Calculated properties

AlGaPSb (Pmc21) was studied in PBEsol+D3(BJ), where its atomic volume equals 23.7 Å^3/atom.
SiSnO4 (P21/c) was studied in PBEsol, where its atomic volume equals 9.8 Å^3/atom.
Within HSE06, HfTiInAl (P4mm) is found to have an atomic volume of 18.8 Å^3/atom.
Hg3ZnS4 (R3m) was studied in PBEsol, where its atomic volume equals 23.7 Å^3/atom.